With r2SCAN, we obtain for HfZr3O8 (Pmmm, #47) (remark: doubtful: it includes the strain energy of another functional's geometry) an energy of formation of -3.77 eV/atom.

Calculations on AgCu2Al (F-43m, #216) with r2SCAN yield an energy of formation of -0.05 eV/atom.

With PBE, we obtain for TiNbGe2Si2 (C2, #5) (remark: doubtful: it includes the strain energy of another functional's geometry) an energy of formation of -0.41 eV/atom.

With MACE-MPA-0 (machine-learned potential), we obtain for PbRuO4 (Cmmm) an energy of formation of -1.02 eV/atom.